Calculated properties

Within r2SCAN meta-GGA, Rb2PbHgF6 (space group Fm-3m) is found to have a bandgap (r2SCAN, SOC not included) of 2.41 eV.
Within r2SCAN meta-GGA, C18H17F3N2 (space group P-1, #2) is found to have a bandgap (r2SCAN, SOC not included) of 2.93 eV.
Within r2SCAN meta-GGA, C11H9Cl2NO2 (space group P-1) is found to have a bandgap (r2SCAN, SOC not included) of 3.07 eV.
Within r2SCAN meta-GGA, AuS3SrY (space group Cmcm, #63) is found to have a bandgap (r2SCAN, SOC not included) of 2.02 eV.
arsenopyrite-type RhSb2 was studied in r2SCAN meta-GGA, where its bandgap (r2SCAN, SOC not included) equals 0.06 eV.
double perovskite Ca2NbO6Sc was studied in r2SCAN meta-GGA, where its bandgap (r2SCAN, SOC not included) equals 3.84 eV.
AgKPo (space group P4/nmm, #129) was studied in r2SCAN meta-GGA, where its bandgap (r2SCAN, SOC not included) equals 0.56 eV.
O8P2RaTi (space group C2/m, #12) was studied in r2SCAN meta-GGA, where its bandgap (r2SCAN, SOC not included) equals 3.14 eV.